First-principles data

Q: What does DFT-PBEsol give for the (110) surface plane of Sc2IrCo [Fm-3m, cubic] (thickness t = 4.4 Å) (remark: doubtful: the cells may be in different spin or electronic states, so their differences needn't come from the stated change)?
A: The density of states within about 0.2 eV of the Fermi level is 0.646 states/eV per atom.